First-principles data

## amorphous Ta2O5 surface with an OH density of 4.7 nm⁻², reaction [C4H9S]* + MoO2Cl2 → Cl* + [C4H9S]MoO2Cl at a full inhibitor layer of butanethiol (bound by BuSH + OH* → C4H9S* + H2O; 3.1 per nm²), less one molecule per cell,, A = 1.27 nm² per cell
r2SCAN+rVV10 results
remark: one patch of a glass that a learned potential made; the slab has a lower form
Bader partial charge on the reacting Ta atom in the transition-state structure: 2.84 e
Bader partial charge on the reacting S atom in the transition-state structure: -0.52 e
Bader partial charge on the reacting Mo atom in the transition-state structure: 2.45 e
Bader partial charge on the reacting Cl atom in the transition-state structure: -0.58 e

## bare cubic TaN(100), distorted, reaction MoF6 → MoF5* + F*, 1.54 nm² cell
r2SCAN+rVV10 results
remark: a structure isn't fully relaxed; the ideal slab's distortion is peculiar to this cell
Bader partial charge on the reacting Ta atom in the transition-state structure: 2.26 e
Bader partial charge on the reacting Mo atom in the transition-state structure: 1.99 e
Bader partial charge on the reacting F atom in the transition-state structure: -0.69 e

## pristine Ru(0001), reaction Ta(NMe2)5 → Ta(NMe2)4* + NMe2* (Ta(NMe2)5 = pentakis(dimethylamido)tantalum) at a full inhibitor layer of aniline (bound by aniline → C6H6N* + ½ H2; 1.9 per nm²), less one molecule per cell,, A = 1.57 nm² per cell
r2SCAN+rVV10 results
remark: an unconfirmed saddle
Bader partial charge on the reacting Ta atom in the transition-state structure: 2.29 e
Bader partial charge on the reacting N atom in the transition-state structure: -1.07 e

## (0001) surface of β-Si3N4 covered by 6.0 NH2 and 6.0 NH per nm², reaction N-Ta(NtBu)(NEt2)2* + NH3 → N-Ta(NtBu)(NH2)(NEt2)* + HNEt2 (co-reactant's ligand exchange; following N-H* + Ta(NtBu)(NEt2)3 → N-Ta(NtBu)(NEt2)2* + HNEt2; the grafted Ta is bonded to one NH of the surface), A = 1.50 nm² per surface cell
r2SCAN+rVV10 results
q_Bader of the reacting Ta atom at the TS: 2.58 e
q_Bader of the reacting H atom at the TS: 0.49 e

## pristine W(110), reaction Ta(NtBu)(NMe2)3 → Ta(NMe2)3* + NtBu* (Ta(NtBu)(NMe2)3 = (tert-butylimido)tris(dimethylamido)tantalum), A = 1.13 nm² per cell
r2SCAN+rVV10 results
remark: crowded by its periodic images
Bader partial charge on the reacting Ta atom in the transition-state structure: 1.60 e
Bader partial charge on the reacting N atom in the transition-state structure: -1.30 e